Computed values

| compound | symmetry | system | theory | remark | result |
|---|---|---|---|---|---|
| Si0.5Ge0.5(100)-(2×1), with one H on each dimer atom | - | reaction Si-H* + MoO2Cl2 → Si-MoO2Cl* + HCl (ligand exchange on a hydrogen-ended surface), 1.22 nm² cell | rev-vdW-DF2//r2SCAN+rVV10 | not checked against measurements; one random arrangement of the alloy | energy barrier measured from the adsorbed state 1.22 eV; transition state energy with respect to the isolated reactants 0.83 eV; reverse barrier from the adsorbed products 0.54 eV; overall kinetic barrier for reaction and desorption (largest cumulative climb between any state and a later one) 1.22 eV |
| gas-phase reaction TaF4(NEt2) → TaF3(NEt2) + F | - | - | ωB97M(2)//PBE0-D3(BJ) | - | bond dissociation enthalpy (BDE) at 298 K 584.2 kJ/mol |
| inward diffusion of C at the Rh(111) surface | - | 1.8 C atoms/nm², from its most stable site on the surface to that up to 2.15 Å deep | rev-vdW-DF2 | - | ZPE-uncorrected overall barrier 1.11 eV; shift in activation energy due to zero-point vibrations -0.01 eV; attempt frequency at 300 °C 7.1e+12 s⁻¹ |
| bond scission of adsorbed OBO that gives BO* and O* on ruthenium (0001) | - | - | optB88-vdW//rev-vdW-DF2 | not checked against measurements | reaction energy with each species adsorbed separately 0.14 eV |
| F_O in amorphous In-Ga-Zn-O (In:Ga:Zn = 5:1:3) | - | mean over sites, Fermi level at the conduction band minimum, against ½F2 and ½O2 | hybrid DFT (HSE06) | a learned potential made the glass; not checked against measurements; some sites trap no further electrons; some of its traps are shallow in r2SCAN, and may ionise in a larger cell | E_f (q = -1) 0.89 eV |
| isolated neutral Al–Ar atom pair | - | lowest electronic state found, relative to the separate atoms | scalar-relativistic PBE0 | not checked against measurements | interaction potential at an internuclear distance of 0.4 Å 1132.9 eV; interaction potential at an internuclear distance of 0.45 Å 825.9 eV; interaction potential at an internuclear distance of 0.5 Å 610.7 eV; interaction potential at an internuclear distance of 0.6 Å 355.9 eV; interaction potential at an internuclear distance of 0.7 Å 224.5 eV; interaction potential at an internuclear distance of 0.8 Å 151.3 eV |
| methylated a-SiO₂ representing SiOCH, with surface densities of 2.8 nm⁻² for Si-CH₃ and 1.4 nm⁻² for OH | - | reaction RuCpEt(CO)2 → Ru(C5H5)Et(CO)* + CO (RuCpEt(CO)2 = dicarbonyl(cyclopentadienyl)(ethyl)ruthenium) at a full inhibitor layer of acetic acid (bound by AcOH + OH* → C2H3O2* + H2O; 0.7 per nm²), 1.45 nm² cell | ωB97M-V//r2SCAN+rVV10 | not checked against measurements; one patch of a glass that a learned potential made; the slab may have a lower form | E(adsorbed products) − E(separated reactants) 0.90 eV; E(separated products) − E(separated reactants) 1.17 eV |
| non-crystalline InGaZnO₄ | - | O atom (bonded to 1 In, 1 Ga and 2 Zn; 3.90 Å from the defect) at an O vacancy (charge 0; the missing O was bonded to 2 In, 1 Ga and 1 Zn; nearest metals In at 2.0 Å, In at 2.1 Å, Ga at 2.4 Å, Zn at 2.4 Å and In at 3.2 Å) | HSE06 on r2SCAN geometries | such values missed their lab check; a learned potential made the glass | ¹⁷O QCC (C_Q) -1.46 MHz |
| monoclinic HfO₂ | - | fluorine at an interstitial site adjacent to aluminum at the hafnium position, charge -2, on the O site with 3 Hf at 2.04 to 2.14 Å | DFT (r2SCAN) | - | Bader charge of one O atom 2.9 Å from the defect center -1.31 e; Bader charge of one O atom 3.1 Å from the defect center -1.33 e; mean Bader charge on 2 O atoms at 3.2 Å from the defect centre -1.28 e; Bader charge of one Hf atom 3.5 Å from the defect center 2.67 e; Bader charge of one O atom 3.5 Å from the defect center -1.28 e; q_Bader(O) for one atom 3.7 Å from the defect center (lower of 2 distinct values at this distance) -1.46 e |
| cubic Al1 Au2 Hf3 | Fd-3m, no. 227 | r2SCAN structure | r2SCAN with spin–orbit coupling + Boltzmann transport with a constant mean free path | the same calculation in r2SCAN missed its lab check | low-field ordinary Hall constant at 295 K (positive if hole-like) -1.25 ×10⁻¹⁰ m³/C |
| amorphous In-Ga-Zn-O (In:Ga:Zn = 1:4:1) | - | O atom (bonded to 2 Ga and 1 Zn; 2.91 Å from the defect) at an O vacancy holding one H (charge -1; as H on metal; the missing O was bonded to 1 In and 2 Ga; nearest metals Ga at 1.7 Å, In at 1.8 Å, Ga at 2.3 Å, Ga at 3.2 Å and Ga at 3.3 Å) | HSE06 on r2SCAN geometries | such values missed their lab check; a learned potential made the glass; metals trap two of the electrons, and in HSE06 such forms are almost never as stable as charge +1; the sign means little, as η is near 1 | ¹⁷O QCC (C_Q) -5.15 MHz |
| H⁺ elimination from SnH(NH₂)₃⁺ in vacuum to yield Sn(NH₂)₃ | - | - | ωB97M-V//ωB97X-D3(BJ) | not checked against measurements | energy change on dissociation at 0 K 7.99 eV |